Crystal, Case, Method, Remark, Result
"amorphous mixed oxide of indium, gallium and zinc in the atomic proportions 1:3:2", "24 Zn atoms, quenched structure 6, no defects", LAK on r2SCAN geometries, such values missed their lab check; a learned potential made the glass, mean size of the quadrupole coupling C_Q of ⁶⁷Zn (over all) 22.6 MHz; mean size of the quadrupole coupling C_Q of ⁶⁷Zn (over the 15 bonded to 4 O) 24.1 MHz; mean size of the quadrupole coupling C_Q of ⁶⁷Zn (over the 9 bonded to 5 O) 20.1 MHz
"amorphous mixed oxide of indium, gallium and zinc in the atomic proportions 5:1:6", free of defects, r2SCAN with semicore states, such values missed their lab check; a learned potential made the glass, mean size of the quadrupole coupling C_Q of ⁶⁷Zn (highest of 7 quenched samples) 22.6 MHz; scatter (1σ) of the mean size of the quadrupole coupling C_Q of ⁶⁷Zn (over 7 quenched samples) 0.6 MHz; mean size of the quadrupole coupling C_Q of ⁷¹Ga (mean over 7 quenched samples) 17.9 MHz; mean size of the quadrupole coupling C_Q of ⁷¹Ga (lowest of 7 quenched samples) 13.7 MHz; mean size of the quadrupole coupling C_Q of ⁷¹Ga (highest of 7 quenched samples) 20.1 MHz; scatter (1σ) of the mean size of the quadrupole coupling C_Q of ⁷¹Ga (over 7 quenched samples) 2.4 MHz
amorphous In-Zn-O with In:Zn = 1:3, free of defects, HSE06 on r2SCAN geometries, such values missed their lab check; a learned potential made the glass, mean size of the quadrupole coupling C_Q of ⁶⁷Zn (highest of 7 quenched samples) 22.0 MHz; scatter (1σ) of the mean size of the quadrupole coupling C_Q of ⁶⁷Zn (over 7 quenched samples) 0.9 MHz
"amorphous mixed oxide of indium, gallium and zinc in the atomic proportions 3:1:1", "14 Zn atoms, quenched structure 7, no defects", LAK on r2SCAN geometries, such values missed their lab check; a learned potential made the glass, mean size of the quadrupole coupling C_Q of ⁶⁷Zn (over all) 22.8 MHz; mean size of the quadrupole coupling C_Q of ⁶⁷Zn (over the 11 bonded to 4 O) 22.8 MHz; mean size of the quadrupole coupling C_Q of ⁶⁷Zn (over the 3 bonded to 5 O) 23.1 MHz
amorphous Ga-Zn-O with Ga:Zn = 5:1, "12 Zn atoms, quenched structure 8, no defects", LAK on r2SCAN geometries, such values missed their lab check; a learned potential made the glass, mean size of the quadrupole coupling C_Q of ⁶⁷Zn (over all) 18.3 MHz; mean size of the quadrupole coupling C_Q of ⁶⁷Zn (over the 9 bonded to 4 O) 19.7 MHz; mean size of the quadrupole coupling C_Q of ⁶⁷Zn (over the 3 bonded to 5 O) 14.2 MHz
"amorphous mixed oxide of indium, gallium and zinc in the atomic proportions 2:1:3", free of defects, HSE06 on r2SCAN geometries, such values missed their lab check; a learned potential made the glass, mean size of the quadrupole coupling C_Q of ⁶⁷Zn (highest of 7 quenched samples) 23.7 MHz; scatter (1σ) of the mean size of the quadrupole coupling C_Q of ⁶⁷Zn (over 7 quenched samples) 1.6 MHz; mean size of the quadrupole coupling C_Q of ⁷¹Ga (mean over 7 quenched samples) 15.6 MHz; mean size of the quadrupole coupling C_Q of ⁷¹Ga (lowest of 7 quenched samples) 14.1 MHz; mean size of the quadrupole coupling C_Q of ⁷¹Ga (highest of 7 quenched samples) 17.4 MHz; scatter (1σ) of the mean size of the quadrupole coupling C_Q of ⁷¹Ga (over 7 quenched samples) 1.2 MHz
amorphous Ga-Zn-O with Ga:Zn = 2:1, "24 Zn atoms, quenched structure 5, no defects", LAK on r2SCAN geometries, such values missed their lab check; a learned potential made the glass, mean size of the quadrupole coupling C_Q of ⁶⁷Zn (over all) 23.9 MHz; mean size of the quadrupole coupling C_Q of ⁶⁷Zn (over the 20 bonded to 4 O) 23.9 MHz; mean size of the quadrupole coupling C_Q of ⁶⁷Zn (over the 3 bonded to 5 O) 23.7 MHz